Simulation summary

crystal, symmetry, case, method, result
Ta2MoCB2, "Pm, no. 6", -, PBEsol, lowest zone-center optical phonon frequency (negative if imaginary) 129.5 cm^-1; electron-phonon coupling parameter 0.421; electron mean free path at 300 K 4.848 nm
Nb2WCN2, "Amm2, no. 38", strained +3% in shear between [010] and [001], PBEsol, lowest zone-center optical phonon frequency (negative if imaginary) 157.7 cm^-1
KAgTe, "P-6m2, no. 187", -, PBEsol, lowest zone-center optical phonon frequency (negative if imaginary) 58.00 cm^-1
BaLa2Se3, "P-3m1, no. 164", strained +3.6% in shear between [11-20] and [0001], PBEsol, lowest zone-center optical phonon frequency (negative if imaginary) 69.32 cm^-1
PdAuCu2, "R3m, no. 160", -, PBEsol, lowest zone-center optical phonon frequency (negative if imaginary) 58.84 cm^-1
B19 WIr, Pmma, +0.75% biaxial strain in the (100) plane, PET-OMat-S (machine-learned potential), lowest zone-center optical phonon frequency (negative if imaginary) 83.87 cm^-1
ordered Cd0.8Zn0.2S, "R3m, no. 160", -, SevenNet-l3i5+D3(BJ) (machine-learned potential), lowest zone-center optical phonon frequency (negative if imaginary) 24.79 cm^-1
L12 MnPd3, -, -, PET-OMat-S (machine-learned potential), lowest zone-center optical phonon frequency (negative if imaginary) 133.3 cm^-1